First-principles data

Crystal; Case; Theory; Remark; Harmonic vibrational frequency [cm-1]
Q³ α-cristobalite SiO2(101) surface (4.9 SiOH nm⁻²); "band of the bend of OH bonded to Hf and Si (the higher in wavenumber of 2 such; one mode per cell) at the reacting site after the step Hf-O-H* + InMe3 → Hf-O-InMe2* + CH4 (earlier: HfCl4 binds at O-H and loses Cl as HCl, then H2O replaces the grafted group's Cl with OH, releasing HCl (three times)), in-plane cell area of 1.6 nm²"; r²SCAN+rVV10; "such values missed their lab check in r2SCAN+rVV10; the product may have lower forms"; 983